Computed values

Formula  Space group  Case  Functional  Remark  Result  measured
ordered Sn1.5Ge0.5SiN4  C2  +1.6% uniaxial strain along [010], other dimensions held  PBE  -  harmonic mean of the directional hole effective masses 1.653 mₑ; E(ε) − E(0) 2.013 meV/atom; uniaxial stress σ (positive in tension) 3.431 GPa  -
TlCl  Cmcm  +1% biaxial strain in the (100) plane  PBEsol  without LO-TO splitting  highest optical phonon frequency at Γ 105 cm^-1  -
hexagonal diamond Sn  P63/mmc  -  GFN1-xTB (tight binding)  -  bulk elastic modulus 58 GPa  Sn (I41/amd): bulk modulus = 58.2 GPa (cast)
Na2AgBi3S6  C2/m  -  PBE  -  volume 23.8 Å³/atom  -